First-principles data

Q: What does r²SCAN give for Co at the Σ5 (001) twist GB in fcc Rh (solute on the Rh site 1.1 Å away from the interface plane, boundary area of 0.72 nm² per solute atom) (remark: this method missed its lab check)?
A: The solute binding energy relative to a substitutional site in bulk Rh, negative if bound is -0.12 eV.